DFT results

At the hybrid DFT (HSE06) level, BaMnSe3 (space group P21/m) shows a calculated energy gap for one spin direction of 2.28 eV.

At the hybrid DFT (HSE06) level, K2UW3O12 (space group R-3m) shows a calculated energy gap for one spin direction of 3.79 eV.

At the hybrid DFT (HSE06) level, AgMnF5 (space group P-1) shows a calculated energy gap for one spin direction of 4.76 eV.

According to hybrid DFT (HSE06), Rb3Cr2Cl7 (space group I4/mmm) has a calculated energy gap for one spin direction of 6.26 eV.